Calculations on a free-standing (-111) film of 6 cation layers cut from monoclinic (P21/c) Hf0.5Zr0.5O2 (Hf and Zr in alternate planes, bare, doped with 1 Be for Hf and 1 O vacancy per 44 Å² cell, dopants in the middle layers) with r²SCAN+rVV10 (remark: not checked against measurements) yield an energy of solution per Be ion, wurtzite BeO taken up, monoclinic HfO2 given off of 3.270 eV per Be and an abs. change in face-to-face E_vac offset (doped vs. undoped) of 0.35 eV.